Simulation summary

r²SCAN+rVV10 with HSE06 band edges run on hexagonal WSe2(0001)/rhombohedral Ge4As2Te7(0001) stack finished: valence band step from Ge4As2Te7 to WSe2 = -0.420 eV
r²SCAN+rVV10 run on Fm-3m Rh(110) on R-3 TiNb3O6(10-11) finished: minimum atom–atom distance between film and substrate = 2.03 angstrom, potential step due to the interface dipole = 0.0769 eV
a fit to the RPA's screening (on r²SCAN's bands) run on CaSc2Te4 (Pnma) finished: inverse screening length μ = 1.20 Å⁻¹
r²SCAN+rVV10 run on Fm-3m Pt(100) on Fd-3m Ti2C(100) finished: W_sep = 4.81 J/m^2, minimum atom–atom distance between film and substrate = 2.10 angstrom, Φ(Pt) − Φ(Ti2C) = 1.99 eV
r²SCAN run on EuOsSi2 (P21/m, No. 11) finished: maximum local moment m_max = 6.66 Bohr magnetons, magnetization = 0.00 T, magnitude of the spin polarisation of the Fermi-level density of states = 0.00 %, E(lowest non-FM order) − E(FM) = -21 meV per magnetic atom
HSE06 + spin-orbit coupling run on In0.125Al0.875As/Al0.25Ga0.75As0.8125Sb0.1875 heterojunction (substrate: In0.6875Ga0.3125P(001)) finished: conduction band step from In0.125Al0.875As to Al0.25Ga0.75As0.8125Sb0.1875 = -0.0651 eV, valence band step from Al0.25Ga0.75As0.8125Sb0.1875 to In0.125Al0.875As = -0.545 eV, calculated E_g(In0.125Al0.875As) = 1.91 eV, calculated E_g(Al0.25Ga0.75As0.8125Sb0.1875) = 1.30 eV
r²SCAN+rVV10 run on Im-3m Nb(110) on P63/mmc BaAgSb(10-10) (remark: this method failed a lab check: work of separation) finished: W_sep = 1.91 J/m^2
r²SCAN+rVV10 with HSE06 band edges run on InSe(0001) [P-6m2]/hexagonal InGaO3(0001) stack finished: valence band step from InGaO3 to InSe = 2.11 eV, conduction band step from InGaO3 to InSe = -0.0835 eV
r²SCAN+rVV10 with HSE06 band edges run on 1L-PdSe2/1L-MoSe2 (remark: this method failed a lab check: barrier for holes) finished: valence band step from PdSe2 to MoSe2 = 0.328 eV
r²SCAN+rVV10 with HSE06 band edges run on TiSi2(010) [Cmcm] contact on cubic InP(110) (remark: this method failed a lab check: a barrier's change between two metals on one substrate) finished: Schottky barrier to the conduction band = 0.446 eV, Schottky barrier to the valence band = 0.936 eV
r²SCAN+rVV10 with HSE06 band edges run on In(101)/rock salt-structured NaCl(110) stack finished: Schottky barrier to the conduction band = 2.43 eV
r²SCAN run on Y12Mn5C15 (P-62m) finished: energy liberated by reaction with solid Al = 0.50 eV per Al atom, mass of Al taken up in step 1 relative to initial sample mass = 33.7 %
r²SCAN+rVV10 with HSE06 band edges run on monoclinic HgCdO2(100)/matlockite-type PbBrF(001) stack finished: valence band step from PbBrF to HgCdO2 = 0.360 eV, conduction band step from PbBrF to HgCdO2 = -1.05 eV
r²SCAN+rVV10 with HSE06 band edges run on trigonal SiO2(10-10)/TiO2(110) [P42/mnm] stack, fit 3 finished: valence band step from TiO2 to SiO2 = -1.10 eV, conduction band step from TiO2 to SiO2 = 3.39 eV
r²SCAN+rVV10 with HSE06 band edges run on R3m RbIO3(11-20) on Fd-3m Ge(110) finished: valence band step from Ge to RbIO3 = -3.29 eV, conduction band step from Ge to RbIO3 = -0.370 eV
r²SCAN+rVV10 with HSE06 band edges run on 1L-InOCl/1L-PdSe2 finished: conduction band step from PdSe2 to InOCl = -0.745 eV
r²SCAN+rVV10 run on cubic GaP(110) on monoclinic Sc2Si2O7(110) finished: W_sep = 0.469 J/m^2, minimum atom–atom distance between film and substrate = 2.12 angstrom, potential step due to the interface dipole = 0.742 eV
r²SCAN+rVV10 run on CsCl-type HoHg(110) on chalcopyrite CuAlTe2(110) (remark: this method failed a lab check: work of separation) finished: W_sep = 1.40 J/m^2
r²SCAN+rVV10 with HSE06 band edges run on hexagonal Mg(0001) contact on cubic BaSe(100) (remark: this method failed a lab check: a barrier's change between two metals on one substrate) finished: Schottky barrier to the conduction band = 0.639 eV, Schottky barrier to the valence band = 2.03 eV
r²SCAN+rVV10 with HSE06 band edges run on P63/mmc InGaO3(0001) on R-3m CaCN2(11-20) finished: valence band step from CaCN2 to InGaO3 = -1.12 eV, conduction band step from CaCN2 to InGaO3 = -2.68 eV
r²SCAN+rVV10 with HSE06 band edges run on hexagonal NbSe2(0001) contact on orthorhombic Ag3PSe4(110) (remark: this method failed a lab check: a barrier's change between two metals on one substrate) finished: Schottky barrier to the conduction band = 1.04 eV, Schottky barrier to the valence band = 0.287 eV
r²SCAN+rVV10 with HSE06 band edges run on Fd-3m Ge(110) on P-43m Cu3TaTe4(110), fit 2 finished: valence band step from Cu3TaTe4 to Ge = 0.616 eV, conduction band step from Cu3TaTe4 to Ge = -0.346 eV
r²SCAN+rVV10 with HSE06 band edges run on trigonal Rb2PtC2(11-20)/cubic Ge(111) stack finished: valence band step from Ge to Rb2PtC2 = -0.527 eV, conduction band step from Ge to Rb2PtC2 = 0.289 eV
HSE06 + spin-orbit coupling run on Si0.5Ge0.5/Si0.90625Sn0.09375 heterojunction (substrate: Si0.5Ge0.5(110)) finished: conduction band step from Si0.5Ge0.5 to Si0.90625Sn0.09375 = -0.240 eV, valence band step from Si0.90625Sn0.09375 to Si0.5Ge0.5 = 0.113 eV, calculated E_g(Si0.5Ge0.5) = 0.991 eV, calculated E_g(Si0.90625Sn0.09375) = 0.863 eV
r²SCAN+rVV10 run on Fm-3m YSb(100) on F-43m ScPdSb(100) finished: minimum atom–atom distance between film and substrate = 2.76 angstrom, potential step due to the interface dipole = 0.118 eV
r²SCAN+rVV10 run on cubic Rb2Te(111) on cubic CoCr2O4(111) finished: W_sep = 0.981 J/m^2, minimum atom–atom distance between film and substrate = 2.59 angstrom, potential step due to the interface dipole = -3.03 eV
r²SCAN run on lanthanum oxytelluride (La2O2Te) (I4/mmm, No. 139), substrate: Al(001) finished: in-plane strain for the best simple epitaxial match to the aluminum (001) substrate = 3.3 %, ε_misfit on Al(001) (best match with symmetry retained) = 3.3 %, ε_misfit for the best simple lattice match to Al(001) without symmetry breaking = 3.3 %, minimal coincident interface area (MCIA) with Al(001) at 2% tolerance = 136 Å²
r²SCAN+rVV10 with HSE06 band edges run on rhombohedral Ge4As2Te7(0001)/zircon-type TbVO4(100) stack (remark: 4f levels left out) finished: valence band step from TbVO4 to Ge4As2Te7 = 3.94 eV, conduction band step from TbVO4 to Ge4As2Te7 = -0.351 eV
r²SCAN run on BaCu2S2 (105) surface (I41/amd, No. 141) finished: surface energy γ = 0.44 J/m^2
r²SCAN+rVV10 with HSE06 band edges run on 1L-PtSTe/1L-GeS finished: conduction band step from GeS to PtSTe = -0.671 eV
r²SCAN run on cubic trivanadium silicide finished: density ρ = 5.87 g/cm3, formation energy ΔE_cp relative to the most competing phases = -38 meV per atom, atomisation energy per atom = 5.18 eV atom⁻¹, Fermi-level density of states = 1.21 per eV per atom; vs experimental value: density 5.67 g/cm³ (X-ray)
r²SCAN+rVV10 with HSE06 band edges run on orthorhombic SiSe2(100)/orthorhombic AlGaN2(100) [wurtzite (11-20)] stack finished: valence band step from AlGaN2 to SiSe2 = -0.156 eV, conduction band step from AlGaN2 to SiSe2 = -1.89 eV